Relaxed structures from a DFT study of Ni on Ga's site at the Ga core of the 90° Shockley partial in GaAs (F-43m)

They can include metastable forms and reference structures, such as a clean host or a free molecule. Learned potentials proposed many of the starting structures, and made any amorphous part.

The defect in the dipole's cell (As288Ga287Ni, charge +1, net moment 2 μB), relaxed in r2SCAN:
576
Lattice="19.6274 -19.6999 0.0151 21.968 19.6999 -0.0305 0 0 16.0337" pbc="T T T"
As 20.444 -16.824 0.012
Ga 22.735 -15.992 0.012
As 15.682 -13.532 0.01
As 22.629 -13.537 0.009
Ga 18.003 -12.707 0.011
As 10.981 -10.258 0.019
As 17.969 -10.247 0.007
Ga 20.289 -9.431 0.004
As 20.321 -6.973 0.002
As 27.202 -6.986 -0.003
Ga 22.639 -6.151 -0.001
Ga 29.506 -6.198 0.016
Ga 8.614 -6.111 0.012
As 22.756 -3.692 -0.005
As 29.562 -3.741 0.009
As 8.544 -3.642 0.01
Ga 3.821 -2.873 0.012
Ga 18.168 -2.863 -0.001
As 18.465 -0.418 0
Ga 1.122 0.419 0.02
As 14.235 2.836 0.005
As 35.449 2.825 0.002
As 21.118 2.867 -0.009
Ga 23.454 3.705 -0.011
Ga 37.761 3.711 -0.013
As 16.67 6.131 -0.004
As 30.599 6.101 0.028
As 23.573 6.16 -0.006
Ga 18.97 6.958 -0.009
Ga 25.906 6.974 -0.001
Ga 32.938 6.952 -0.003
As 12.138 9.42 -0.015
As 19.01 9.414 -0.002
As 25.948 9.438 -0.004
Ga 14.435 10.21 0.022
Ga 21.309 10.25 -0.01
Ga 28.276 10.261 0.008
As 21.28 12.71 -0.012
As 28.261 12.731 -0.009
Ga 16.692 13.465 -0.012
Ga 23.584 13.536 -0.015
As 23.482 15.994 -0.023
Ga 18.855 16.799 -0.022
As 3.471 -0.419 0.075
Ga 8.078 0.444 0.074
Ni 13.834 0.531 0.123
Ga 30.582 3.616 0.081
As 14.407 12.648 0.065
Ga 31.874 -3.015 0.212
As 32.433 -0.625 0.721
Ga 11.79 0.722 1.452
As 34.727 -0.617 1.739
As 12.213 -3.593 1.875
As 28.785 -0.475 1.943
Ga 24.305 0.426 1.927
As 10.977 2.996 1.92
Ga 8.708 7.019 1.947
As 16.99 -16.816 2.01
Ga 19.294 -15.983 2.014
As 19.174 -13.531 2.011
As 26.055 -13.507 1.995
Ga 14.472 -12.746 2.015
Ga 21.478 -12.711 2.009
As 14.466 -10.264 2.008
As 21.441 -10.258 2.005
As 28.309 -10.252 1.99
Ga 30.619 -9.503 2
Ga 9.813 -9.407 2.027
Ga 16.799 -9.43 2.012
Ga 23.742 -9.432 2.006
As 30.607 -7.077 2.005
As 16.836 -6.96 2.012
As 23.769 -6.981 2.001
As 9.823 -6.916 2.014
Ga 19.174 -6.15 2.006
Ga 26.073 -6.172 1.998
Ga 12.167 -6.075 1.953
As 5.038 -3.673 2.022
As 19.293 -3.691 2.008
As 26.163 -3.716 1.993
Ga 35.109 -3.036 2.005
Ga 21.631 -2.861 1.995
Ga 28.467 -2.932 2.009
Ga 7.364 -2.813 2.049
Ga 14.618 -2.798 1.964
As 21.943 -0.412 1.975
As 14.889 -0.336 1.97
Ga 17.296 0.422 1.973
Ga 39.285 0.432 1.97
As 4.257 2.873 2.002
As 17.656 2.862 1.984
As 24.621 2.87 1.981
Ga 34.156 3.571 2.006
Ga 19.978 3.688 1.988
Ga 26.998 3.666 1.993
Ga 6.51 3.754 1.961
Ga 13.233 3.846 1.963
As 20.107 6.144 1.996
As 27.08 6.134 1.996
As 34.101 6.071 1.993
As 13.277 6.258 2.002
Ga 29.43 6.935 2.038
Ga 15.581 6.989 2.002
Ga 22.419 6.98 1.995
As 15.585 9.423 2.021
As 22.466 9.439 1.997
As 29.458 9.422 2.012
Ga 17.874 10.241 2.003
Ga 24.783 10.266 1.997
As 17.837 12.689 2.003
As 24.765 12.729 1.992
Ga 20.121 13.523 1.993
Ga 27.085 13.562 1.997
As 20.013 15.977 1.981
Ga 22.294 16.815 1.978
As 21.977 19.273 1.984
Ga 32.893 -6.301 2.112
Ga 4.673 0.429 2.05
As 31.706 2.77 2.134
As 32.856 -3.87 2.237
As 7.086 -0.349 2.165
Ga 31.031 0.396 2.448
As 11.655 -0.371 3.724
Ga 11.135 -2.797 3.93
As 38.087 -0.43 3.913
Ga 27.636 0.403 3.896
Ga 35.699 0.415 3.877
As 20.451 -16.823 4.016
Ga 22.74 -15.989 4.018
As 15.679 -13.544 4.013
As 22.623 -13.541 4.014
Ga 18.001 -12.717 4.012
Ga 24.913 -12.719 4.01
As 10.98 -10.27 4.025
As 17.971 -10.258 4.009
As 24.868 -10.275 4.007
Ga 27.161 -9.473 3.998
Ga 13.304 -9.398 4.006
Ga 20.29 -9.44 4.008
As 20.326 -6.983 4.004
As 27.159 -7.041 4.003
As 13.322 -6.908 3.986
Ga 29.468 -6.332 4.009
Ga 22.639 -6.154 4.002
Ga 15.672 -6.1 4.007
Ga 8.666 -6.043 4.027
As 29.459 -3.918 3.997
As 36.242 -3.767 4.028
As 22.754 -3.699 3.995
As 15.753 -3.624 4.007
As 8.679 -3.535 4.029
Ga 3.8 -2.884 4.016
Ga 25.068 -2.876 3.992
Ga 18.136 -2.847 4.001
As 3.481 -0.425 4.009
As 18.408 -0.398 4.008
As 25.334 -0.423 3.963
Ga 1.149 0.424 3.992
Ga 20.794 0.421 3.983
As 28.141 2.826 4.019
As 14.263 2.891 3.973
As 21.12 2.867 3.987
As 35.42 2.857 3.994
As 7.604 3.007 4.004
Ga 16.571 3.688 4.001
Ga 23.462 3.697 3.984
Ga 37.759 3.699 3.976
Ga 9.879 3.835 3.952
As 16.674 6.142 4.01
As 23.581 6.158 3.993
As 9.849 6.255 3.953
Ga 32.939 6.937 4.007
Ga 12.144 7.028 4.007
Ga 18.976 6.961 4.003
Ga 25.914 6.979 3.997
As 19.011 9.414 4.004
As 25.962 9.449 3.997
As 12.131 9.452 4.01
Ga 14.443 10.197 4.035
Ga 21.309 10.249 4.002
Ga 28.294 10.284 4.008
As 21.277 12.706 3.997
As 28.299 12.769 3.998
Ga 16.693 13.482 4.015
Ga 23.579 13.53 3.993
As 23.469 15.987 3.984
Ga 18.858 16.818 3.978
Ga 13.994 0.434 4.108
Ga 30.565 3.607 4.129
As 30.593 6.093 4.07
As 14.426 12.625 4.076
Ga 31.669 -3.042 4.24
Ga 8.029 0.617 4.248
As 31.15 -0.638 4.767
Ga 10.376 0.643 5.508
As 28.844 -0.622 5.756
As 34.783 -0.48 5.925
Ga 39.263 0.421 5.926
As 10.945 2.975 5.946
As 16.967 -16.825 6.014
Ga 19.279 -15.995 6.018
As 19.164 -13.54 6.02
As 26.051 -13.503 6.028
Ga 14.51 -12.706 6.018
Ga 21.471 -12.721 6.02
As 21.432 -10.267 6.015
As 14.486 -10.239 6.006
As 28.309 -10.249 6.005
Ga 30.612 -9.476 6.031
Ga 9.815 -9.41 6.03
Ga 16.815 -9.421 6.009
Ga 23.733 -9.443 6.009
As 16.849 -6.958 5.997
As 23.755 -6.994 6.008
As 30.605 -7.048 6.037
As 9.826 -6.918 6.031
Ga 26.058 -6.2 6.007
Ga 12.171 -6.069 6.01
Ga 19.183 -6.149 6.002
As 26.124 -3.755 6.005
As 5.007 -3.705 6.017
As 19.303 -3.692 5.99
As 12.221 -3.577 6.007
Ga 28.423 -3.027 5.982
Ga 7.322 -2.852 6.021
Ga 21.639 -2.862 5.995
Ga 35.083 -2.944 6.015
Ga 14.633 -2.787 6.049
As 21.94 -0.413 5.979
Ga 4.51 0.432 6.034
Ga 24.272 0.437 5.975
As 4.243 2.884 6.012
As 17.684 2.865 6.007
As 24.601 2.88 5.997
Ga 13.255 3.746 5.998
Ga 20.003 3.688 5.998
Ga 26.963 3.693 5.994
Ga 34.237 3.687 6.036
Ga 6.505 3.758 6.04
As 20.117 6.147 6.005
As 34.155 6.149 6.01
As 13.257 6.185 6.002
As 27.068 6.154 6.008
Ga 8.709 7.017 5.976
Ga 15.56 6.97 6.018
Ga 22.429 6.974 6
Ga 29.414 6.963 6.046
As 15.577 9.409 6.038
As 22.468 9.434 6.004
As 29.453 9.44 6.021
Ga 17.873 10.225 6.009
Ga 24.783 10.253 6.003
As 17.844 12.67 6.007
As 24.754 12.714 5.998
Ga 20.123 13.53 5.999
Ga 27.071 13.536 5.999
As 20.015 15.989 5.987
Ga 22.299 16.825 5.987
As 21.996 19.285 5.961
Ga 32.902 -6.288 6.09
As 6.819 -0.42 6.108
Ga 17.305 0.422 6.056
As 31.908 2.822 6.149
As 32.87 -3.854 6.169
As 14.91 -0.335 6.213
Ga 32.553 0.441 6.456
As 10.173 -0.415 7.734
Ga 10.826 -2.815 7.929
As 25.483 -0.418 7.921
Ga 27.882 0.418 7.888
Ga 35.94 0.39 7.881
As 20.439 -16.825 8.025
Ga 22.726 -15.993 8.032
As 15.683 -13.533 8.027
As 22.626 -13.537 8.024
Ga 18.004 -12.708 8.026
Ga 24.907 -12.678 8.021
As 10.98 -10.261 8.038
As 17.969 -10.247 8.019
As 24.88 -10.235 8.016
Ga 13.314 -9.424 8.014
Ga 20.289 -9.432 8.018
Ga 27.181 -9.427 8.007
As 13.355 -6.95 7.991
As 20.322 -6.974 8.013
As 27.2 -6.982 8.014
Ga 29.505 -6.197 8.034
Ga 8.597 -6.137 8.038
Ga 15.704 -6.144 8.01
Ga 22.639 -6.15 8.012
As 36.235 -3.791 8.003
As 8.51 -3.677 8.044
As 15.828 -3.688 8
As 22.756 -3.689 8.004
As 29.562 -3.74 8.026
Ga 3.82 -2.872 8.033
Ga 18.188 -2.87 8.005
Ga 25.075 -2.861 8.001
As 18.526 -0.426 7.992
As 38.242 -0.435 7.966
Ga 1.135 0.419 8.027
Ga 20.845 0.422 7.984
As 35.451 2.825 8.019
As 7.631 2.887 8.021
As 21.133 2.87 8.005
As 28.175 2.856 7.977
As 14.364 3.008 8.024
Ga 23.464 3.706 8.003
Ga 37.764 3.709 8.004
Ga 9.867 3.798 7.97
Ga 16.648 3.759 8.017
As 30.597 6.1 8.045
As 9.84 6.225 7.975
As 16.711 6.192 8.021
As 23.577 6.161 8.01
Ga 12.14 6.995 8.005
Ga 19.006 6.995 8.012
Ga 25.907 6.972 8.015
Ga 32.937 6.95 8.015
As 12.134 9.422 8.007
As 19.025 9.441 8.017
As 25.945 9.433 8.013
Ga 14.433 10.212 8.043
Ga 21.322 10.266 8.008
Ga 28.271 10.251 8.026
As 21.286 12.722 8.005
As 28.247 12.717 8.012
Ga 16.693 13.467 8.005
Ga 23.589 13.543 8.004
As 23.483 16 7.994
Ga 18.858 16.8 7.995
As 3.493 -0.415 8.082
Ga 7.899 0.416 8.126
Ga 30.58 3.615 8.097
As 14.407 12.65 8.083
Ga 31.874 -3.015 8.23
Ga 13.886 0.63 8.291
As 32.432 -0.625 8.739
Ga 11.656 0.62 9.354
As 34.728 -0.616 9.756
As 12.252 -3.579 9.877
Ga 24.318 0.427 9.939
As 10.974 2.939 9.932
As 16.992 -16.817 10.028
Ga 19.296 -15.984 10.034
As 19.174 -13.531 10.029
As 26.046 -13.503 10.012
Ga 14.473 -12.748 10.032
Ga 21.479 -12.712 10.028
As 14.468 -10.266 10.025
As 21.44 -10.257 10.022
As 28.304 -10.244 10.007
Ga 30.616 -9.502 10.022
Ga 9.817 -9.4 10.046
Ga 16.802 -9.434 10.028
Ga 23.74 -9.429 10.022
As 30.607 -7.076 10.024
As 16.841 -6.967 10.029
As 23.765 -6.977 10.017
As 9.833 -6.908 10.035
Ga 19.178 -6.154 10.02
Ga 26.069 -6.168 10.015
Ga 12.182 -6.062 9.963
As 5.03 -3.677 10.046
As 19.305 -3.695 10.019
As 26.158 -3.712 10.009
Ga 35.109 -3.035 10.023
Ga 21.64 -2.859 10.009
Ga 28.464 -2.93 10.025
Ga 14.695 -2.811 9.987
As 28.777 -0.472 9.959
As 21.966 -0.411 9.985
Ga 17.507 0.414 10.025
Ga 39.298 0.432 9.987
As 4.237 2.87 10.021
As 17.716 2.87 10.017
As 24.626 2.873 9.999
Ga 34.156 3.57 10.023
Ga 20.018 3.7 10.015
Ga 27 3.668 10.01
Ga 6.484 3.759 9.995
Ga 13.216 3.831 10
As 27.083 6.137 10.014
As 34.101 6.07 10.011
As 13.273 6.247 10.024
As 20.126 6.155 10.016
Ga 8.697 7.03 9.97
Ga 15.579 6.991 10.027
Ga 22.433 6.987 10.016
As 15.584 9.425 10.041
As 22.472 9.445 10.015
As 29.462 9.426 10.03
Ga 17.875 10.244 10.022
Ga 24.786 10.268 10.016
As 17.837 12.692 10.021
As 24.764 12.729 10.011
Ga 20.123 13.526 10.011
Ga 27.081 13.561 10.019
As 20.016 15.981 9.999
Ga 22.297 16.818 9.998
As 21.997 19.278 10.003
Ga 32.893 -6.3 10.131
Ga 7.348 -2.806 10.088
As 15.22 -0.401 10.054
Ga 4.654 0.425 10.095
Ga 29.432 6.938 10.056
As 7.03 -0.352 10.25
As 31.704 2.77 10.151
As 32.856 -3.869 10.255
Ga 31.025 0.397 10.463
As 11.803 -0.375 11.65
Ga 11.198 -2.756 11.935
As 38.092 -0.429 11.928
Ga 27.633 0.405 11.917
Ga 35.703 0.415 11.893
Ga 9.843 3.826 11.94
As 20.449 -16.824 12.04
Ga 22.737 -15.993 12.045
As 15.679 -13.543 12.032
As 22.623 -13.543 12.035
Ga 18.002 -12.716 12.031
Ga 24.91 -12.716 12.03
As 10.983 -10.267 12.043
As 17.971 -10.257 12.029
As 24.865 -10.271 12.025
Ga 27.158 -9.469 12.017
Ga 13.306 -9.393 12.021
Ga 20.29 -9.438 12.027
As 20.324 -6.98 12.024
As 27.156 -7.037 12.02
As 13.329 -6.905 11.999
Ga 29.466 -6.329 12.026
Ga 22.637 -6.152 12.021
Ga 15.683 -6.109 12.03
Ga 8.678 -6.012 12.043
As 29.457 -3.915 12.013
As 36.243 -3.767 12.046
As 22.751 -3.696 12.016
As 15.784 -3.644 12.036
As 8.71 -3.503 12.047
Ga 3.798 -2.879 12.041
Ga 18.164 -2.852 12.02
Ga 25.066 -2.873 12.012
As 25.33 -0.419 11.988
Ga 1.156 0.423 12.027
Ga 20.87 0.42 12.023
As 28.141 2.828 12.038
As 14.287 2.867 11.975
As 21.142 2.871 12.018
As 35.421 2.857 12.01
As 7.576 2.989 12.012
Ga 16.578 3.685 12.014
Ga 23.474 3.702 12.009
Ga 37.761 3.699 11.994
As 16.681 6.14 12.025
As 9.844 6.25 11.96
As 23.589 6.163 12.015
Ga 32.939 6.939 12.024
Ga 12.14 7.018 12.026
Ga 18.979 6.963 12.018
Ga 25.921 6.985 12.016
As 12.131 9.445 12.028
As 19.013 9.415 12.021
As 25.968 9.455 12.016
Ga 21.31 10.251 12.019
Ga 28.3 10.295 12.026
As 21.277 12.707 12.015
As 28.311 12.78 12.015
Ga 16.692 13.482 12.033
Ga 23.579 13.532 12.013
As 23.468 15.988 12.005
Ga 18.859 16.818 11.996
As 3.485 -0.42 12.064
As 18.532 -0.413 12.062
Ga 14.106 0.387 12.059
Ga 30.565 3.609 12.147
As 30.594 6.095 12.088
Ga 14.441 10.197 12.053
As 14.425 12.625 12.093
Ga 31.667 -3.041 12.257
Ga 8.106 0.605 12.315
As 31.147 -0.637 12.784
Ga 10.366 0.629 13.311
As 28.843 -0.622 13.775
As 34.783 -0.48 13.94
Ga 39.26 0.421 13.946
As 10.936 2.953 13.908
As 16.967 -16.824 14.034
Ga 19.279 -15.994 14.04
As 19.164 -13.539 14.04
As 26.052 -13.499 14.046
Ga 14.51 -12.703 14.036
Ga 21.471 -12.72 14.038
As 21.432 -10.266 14.034
As 28.31 -10.25 14.02
As 14.485 -10.235 14.024
Ga 30.612 -9.476 14.046
Ga 9.818 -9.399 14.046
Ga 16.815 -9.419 14.032
Ga 23.733 -9.442 14.028
As 16.849 -6.957 14.027
As 23.753 -6.993 14.027
As 9.837 -6.905 14.042
Ga 26.057 -6.199 14.026
Ga 12.182 -6.053 14.021
Ga 19.183 -6.147 14.027
As 26.122 -3.754 14.024
As 5.019 -3.698 14.033
As 19.303 -3.692 14.025
As 12.254 -3.567 14.017
Ga 28.422 -3.026 14
Ga 21.639 -2.862 14.023
Ga 35.083 -2.943 14.032
Ga 7.33 -2.818 14.033
As 21.955 -0.414 14.038
Ga 17.317 0.405 14.042
Ga 24.281 0.437 14.015
As 4.251 2.878 14.037
As 17.673 2.852 14.024
As 24.606 2.881 14.023
Ga 13.235 3.701 13.994
Ga 19.989 3.686 14.018
Ga 26.966 3.696 14.016
Ga 6.509 3.763 14.035
As 20.114 6.143 14.021
As 34.156 6.15 14.026
As 13.26 6.155 14.011
As 27.072 6.157 14.028
Ga 8.712 7.014 13.983
Ga 15.552 6.959 14.03
Ga 22.426 6.974 14.018
As 22.468 9.433 14.021
As 29.457 9.446 14.037
Ga 17.869 10.218 14.026
Ga 24.783 10.256 14.02
As 17.842 12.665 14.025
As 24.758 12.716 14.015
Ga 20.12 13.527 14.017
Ga 27.076 13.545 14.013
As 20.013 15.986 14.005
Ga 22.295 16.823 14.007
As 21.988 19.284 13.985
As 30.605 -7.048 14.052
Ga 32.901 -6.287 14.106
Ga 14.662 -2.743 14.054
Ga 4.542 0.422 14.099
Ga 34.237 3.688 14.053
Ga 29.417 6.968 14.064
As 15.575 9.4 14.053
As 32.869 -3.854 14.185
As 6.847 -0.397 14.164
As 14.94 -0.295 14.223
As 31.908 2.823 14.165
Ga 32.553 0.442 14.47
As 10.462 -0.331 15.667
Ga 10.871 -2.77 15.934
Ga 27.887 0.417 15.911
Ga 35.936 0.39 15.897
Ga 9.887 3.796 15.934
Ga 24.91 -12.68 16.037
As 24.882 -10.237 16.034
Ga 13.313 -9.417 16.032
Ga 27.183 -9.432 16.023
As 13.35 -6.942 16.01
Ga 15.695 -6.127 16.033
As 36.233 -3.793 16.019
As 15.806 -3.667 16.029
Ga 25.076 -2.863 16.023
As 25.49 -0.421 15.952
As 38.235 -0.437 15.982
Ga 20.803 0.42 16.024
As 7.655 2.894 16.019
As 28.178 2.855 15.996
Ga 16.526 3.675 16.011
As 9.852 6.223 15.982
Ga 12.15 6.992 16.006
